At the ωB97M-V/C-PCM//B3LYP-D4 level, silicon oxidation by aqueous H2O2 in the cluster approximation (Si-Si bond of Si(OH)3-Si(SiH3)3) (3 further explicit waters, etchant at 1 mol/L, an alternative to the lowest path found, multistep oxidation) (remark: this method missed its lab check) shows a ΔG‡(25 °C, largest rise from reactants or any earlier minimum) of 95.5 kJ mol⁻¹.

At the LC-ωPBE-D3(BJ)/SMD//B3LYP-D4 level, the aqueous cleavage of the Si-O bond of Si(C(CH3)3)(CH3)2-OSiH3 (a cluster model of a silylated oxide or low-k film) by F⁻ (3 further explicit waters, etchant at 1 mol/L, associative path) (remark: this method missed its lab check) shows a ΔG‡(25 °C, largest rise from reactants or any earlier minimum) of 121.7 kJ mol⁻¹ and a common logarithm of the transition-state theory (TST) rate per bond per second in 1 molar etchant at 25 °C of -8.5.

At the DLPNO-CCSD(T)/CBS//B3LYP-D4 plus ωB97M-V/SMD solvation level, aqueous-phase scission of the silicon–nitrogen bond in Si(NH2)3-NHBH2 (a molecular model for SiBN) by HF (3 further explicit waters, etchant at 1 mol/L, associative path) (remark: this method missed its lab check; probably overstates the barrier, as another protonated group would leave first; ωB97M-V's Si-N barriers are far below those from measured etch rates) shows a ΔG‡(25 °C, largest rise from reactants or any earlier minimum) of 99.3 kJ mol⁻¹.

According to ωB97M-V/C-PCM//B3LYP-D4, the aqueous cleavage of the Ge-Ge bond of GeH(OH)2-GeH3 (a cluster model of germanium) by water (helped by H3PO4) (3 further explicit waters, etchant at 1 mol/L, direct path with no adduct) (remark: this method missed its lab check; ωB97M-V's barriers for Ge and SiGe are far above those from measured etch rates) has a ΔG‡(25 °C, largest rise from reactants or any earlier minimum) of 154.0 kJ mol⁻¹ and a common logarithm of the transition-state theory (TST) rate per bond per second in 1 molar etchant at 25 °C of -14.2.

At the PBE0-D3(BJ)/SMD//B3LYP-D4 level, Si-Si back-bond oxidation of edge SiHF-Si on an H-saturated Si10 cluster mimicking a (100) silicon face, by H2O2 and HF in water (3 further explicit waters, etchant at 1 mol/L, its parts already together, multistep oxidation) (remark: this method missed its lab check) shows a ΔG‡(25 °C, largest rise from reactants or any earlier minimum) of 58.1 kJ mol⁻¹ and a log10 of the per-bond transition state theory rate in s⁻¹ at 25 °C with 1 M preformed etchant complex of 2.6.

At the ωB97M-V/C-PCM//B3LYP-D4 level, H3PO4 attack on a Ge(OH)3-OSiH3 cluster representing oxidized SiGe with Ge–O bond rupture in aqueous medium (1 further explicit water, etchant at 1 mol/L, associative path) (remark: this method missed its lab check) shows a ΔG‡(25 °C, largest rise from reactants or any earlier minimum) of 38.6 kJ mol⁻¹ and a common logarithm of the transition-state theory (TST) rate per bond per second in 1 molar etchant at 25 °C of 6.0.

At the PBE0-D3(BJ)/SMD//B3LYP-D4 level, the aqueous oxidation of the Si-H bond of Si(OSiH3)2(SiH3)-H (a cluster model of silicon's native oxide) by peracetic acid with HF (3 further explicit waters, etchant at 1 mol/L, its parts already together, multistep oxidation) (remark: this method missed its lab check) shows a ΔG‡(25 °C, largest rise from reactants or any earlier minimum) of 87.6 kJ mol⁻¹ and a log10 of the per-bond transition state theory rate in s⁻¹ at 25 °C with 1 M preformed etchant complex of -2.6.

According to ωB97M-V/SMD//B3LYP-D4, the aqueous oxidation of the Si-H bond of Si(OH)3-H by H2O2 with NH3 (3 further explicit waters, etchant at 1 mol/L, its parts already together, multistep oxidation) (remark: this method missed its lab check; probably too high, as this functional overestimates saddles with a long O-O bond) has a ΔG‡(25 °C, largest rise from reactants or any earlier minimum) of 85.9 kJ mol⁻¹ and a log10 of the per-bond transition state theory rate in s⁻¹ at 25 °C with 1 M preformed etchant complex of -2.3.

At the DLPNO-CCSD(T)/CBS//B3LYP-D4 plus ωB97M-V/SMD solvation level, Si-N bond scission by aqueous HF in Si(NH2)3-NH2 (a model cluster for Si3N4) (2 further explicit waters, etchant at 1 mol/L, associative path) (remark: this method missed its lab check; ωB97M-V's Si-N barriers are far below those from measured etch rates) shows a ΔG‡(25 °C, largest rise from reactants or any earlier minimum) of 16.7 kJ mol⁻¹ and a common logarithm of the transition-state theory (TST) rate per bond per second in 1 molar etchant at 25 °C of 9.9.

At the LC-ωPBE-D3(BJ)/SMD//B3LYP-D4 level, the aqueous cleavage of the Si-N bond of SiF3-N(SiH3)2 (a cluster model of silicon nitride) by H2O2 (keeping its O-O bond) (3 further explicit waters, etchant at 1 mol/L, associative path) (remark: this method missed its lab check; ωB97M-V's Si-N barriers are far below those from measured etch rates) shows a ΔG‡(25 °C, largest rise from reactants or any earlier minimum) of 49.5 kJ mol⁻¹ and a common logarithm of the transition-state theory (TST) rate per bond per second in 1 molar etchant at 25 °C of 4.1.

At the ωB97M-V/SMD//B3LYP-D4 level, the aqueous cleavage of the Si-N bond of Si(OSi(OH)3)(OH)2-NHSiH3 (a cluster model of nitride with silica on it) by H2PO4⁻ (3 further explicit waters, etchant at 1 mol/L, associative path) (remark: this method missed its lab check; ωB97M-V's Si-N barriers are far below those from measured etch rates) shows a ΔG‡(25 °C, largest rise from reactants or any earlier minimum) of 46.6 kJ mol⁻¹, a common logarithm of the transition-state theory (TST) rate per bond per second in 1 molar etchant at 25 °C of 4.6 and a log_10 of the second-order transition-state theory rate constant per bond in M⁻¹ s⁻¹ (25 °C, dilute limit) of 6.1.

At the PBE0-D3(BJ)/SMD//B3LYP-D4 level, aqueous Ge-Ge bond oxidation with H2O2 as the oxidant in the Ge(GeH3)(SiH3)(OH)-GeH3 cluster used to model SiGe (3 further explicit waters, etchant at 1 mol/L, an alternative to the lowest path found, multistep oxidation) (remark: this method missed its lab check; ωB97M-V's barriers for Ge and SiGe are far above those from measured etch rates) shows a ΔG‡(25 °C, largest rise from reactants or any earlier minimum) of 134.5 kJ mol⁻¹.

At the ωB97M-V/SMD//B3LYP-D4 level, the aqueous cleavage of the Si-O bond of Si(OH)3-OSiH3 (a cluster model of SiO2) by HF2⁻ (6 further explicit waters, etchant at 1 mol/L, associative path) (remark: this method missed its lab check) shows a ΔG‡(25 °C, largest rise from reactants or any earlier minimum) of 56.1 kJ mol⁻¹, a common logarithm of the transition-state theory (TST) rate per bond per second in 1 molar etchant at 25 °C of 3.0 and a log_10 of the second-order transition-state theory rate constant per bond in M⁻¹ s⁻¹ (25 °C, dilute limit) of 3.0.

At the LC-ωPBE-D3(BJ)/SMD//B3LYP-D4 level, the splitting of the germanium–oxygen bond of Ge(OH)3-OSiH3, a cluster mimicking the oxide formed from SiGe, by a water molecule in aqueous solution (no further explicit waters, etchant at 1 mol/L, direct path with no adduct) (remark: this method missed its lab check) shows a ΔG‡(25 °C, largest rise from reactants or any earlier minimum) of 109.6 kJ mol⁻¹ and a log10(k_Eyring/s⁻¹) per bond at 25 °C in pure water of -6.4.

According to ωB97M-V/C-PCM//B3LYP-D4, F⁻-assisted H2O2 oxidation of the Si–H bond in SiH2(SiH3)-H in water (Si cluster model) (3 further explicit waters, etchant at 1 mol/L, its parts already together, multistep oxidation) (remark: this method missed its lab check) has a ΔG‡(25 °C, largest rise from reactants or any earlier minimum) of 126.0 kJ mol⁻¹ and a log10 of the per-bond transition state theory rate in s⁻¹ at 25 °C with 1 M preformed etchant complex of -9.3.

According to ωB97M-V/SMD//B3LYP-D4, Si-N bond cleavage in Si(NH2)2(OH)-N(SiH3)2 (silicon nitride cluster model) by HO2⁻ in water, O-O bond of HO2⁻ retained (3 further explicit waters, etchant at 1 mol/L, an alternative to the lowest path found, associative path) (remark: this method missed its lab check; ωB97M-V's Si-N barriers are far below those from measured etch rates) has a ΔG‡(25 °C, largest rise from reactants or any earlier minimum) of 56.4 kJ mol⁻¹.

According to r2SCAN-D4/SMD//B3LYP-D4, the reaction of F⁻ and NH4⁺ with GeH2(OH)-GeH3 in water breaking the Ge-Ge bond (cluster model of Ge) (3 further explicit waters, etchant at 1 mol/L, its parts already together, an alternative to the lowest path found, direct path with no adduct) (remark: this method missed its lab check; ωB97M-V's barriers for Ge and SiGe are far above those from measured etch rates) has a ΔG‡(25 °C, largest rise from reactants or any earlier minimum) of 120.2 kJ mol⁻¹.

At the LC-ωPBE-D3(BJ)/SMD//B3LYP-D4 level, In-O bond breaking by H2O in the water-solvated In(OH)2(H2O)-OIn(OH)2(H2O) cluster model of In2O3 (3 further explicit waters, in pure water, hydrolysis) (remark: this method missed its lab check; the metal has fewer neighbors than in many solids, so may react far more easily than its film; the metal may hold too few waters; ωB97M-V's barriers on metals are below measured ones; forms with a further bridge, which can be much lower, were left out) shows a ΔG‡(25 °C, largest rise from reactants or any earlier minimum) of 29.1 kJ mol⁻¹ and a log10(k_Eyring/s⁻¹) per bond at 25 °C in pure water of 7.7.

According to LC-ωPBE-D3(BJ)/SMD//B3LYP-D4, aqueous-phase scission of the silicon–oxygen bond in Si(OSiH3)(OH)2-OSiH3 (a molecular model for SiO2) by H3PO4 (2 further explicit waters, etchant at 1 mol/L, associative path) (remark: this method missed its lab check) has a ΔG‡(25 °C, largest rise from reactants or any earlier minimum) of 62.6 kJ mol⁻¹ and a common logarithm of the transition-state theory (TST) rate per bond per second in 1 molar etchant at 25 °C of 1.8.

According to LC-ωPBE-D3(BJ)/SMD//B3LYP-D4, silicon oxidation by aqueous H2O2 in the cluster approximation (Si-Si bond of Si(OH)3-SiH2F) (3 further explicit waters, etchant at 1 mol/L, multistep oxidation) (remark: this method missed its lab check) has a ΔG‡(25 °C, largest rise from reactants or any earlier minimum) of 81.2 kJ mol⁻¹ and a common logarithm of the transition-state theory (TST) rate per bond per second in 1 molar etchant at 25 °C of -1.4.

At the ωB97M-V/SMD//B3LYP-D4 level, Ge-H bond oxidation by aqueous ClO⁻ (SiGe cluster model GeH(SiH3)2-H) (3 further explicit waters, etchant at 1 mol/L, one-step oxidation) (remark: this method missed its lab check; B3LYP-D4 and ωB97M-V disagree, so the saddle may be misplaced; only the oxidant's O transfer was searched, and its Cl transfer may be much faster; ωB97M-V's barriers for Ge and SiGe are far above those from measured etch rates) shows a ΔG‡(25 °C, largest rise from reactants or any earlier minimum) of 129.5 kJ mol⁻¹, a common logarithm of the transition-state theory (TST) rate per bond per second in 1 molar etchant at 25 °C of -9.9 and a log_10 of the second-order transition-state theory rate constant per bond in M⁻¹ s⁻¹ (25 °C, dilute limit) of -9.9.

According to LC-ωPBE-D3(BJ)/SMD//B3LYP-D4, aqueous acid attack by H3O⁺ on cluster-modeled SiO2 (Si(OH)2F-OSi(OH)3) with hydrolytic Si-O bond rupture (2 further explicit waters, etchant at 1 mol/L, an alternative to the lowest path found, associative path) (remark: this method missed its lab check; probably too high, as the hydronium must stay beside the bond) has a ΔG‡(25 °C, largest rise from reactants or any earlier minimum) of 82.5 kJ mol⁻¹.

According to r2SCAN-D4/SMD//B3LYP-D4, the aqueous cleavage of the Si-O bond of Si(OH)F2-OH by two HF (3 further explicit waters, etchant at 1 mol/L, its parts already together, associative path) (remark: this method missed its lab check) has a ΔG‡(25 °C, largest rise from reactants or any earlier minimum) of 32.3 kJ mol⁻¹ and a log10 of the per-bond transition state theory rate in s⁻¹ at 25 °C with 1 M preformed etchant complex of 7.1.

At the r2SCAN-D4/SMD//B3LYP-D4 level, the aqueous cleavage of the Si-As bond of SiF3-AsH2 (a cluster model of arsenic-doped silicon) by HF (3 further explicit waters, etchant at 1 mol/L, an alternative to the lowest path found, associative path) (remark: this method missed its lab check; a structure keeps a stray imaginary mode) shows a ΔG‡(25 °C, largest rise from reactants or any earlier minimum) of 35.8 kJ mol⁻¹.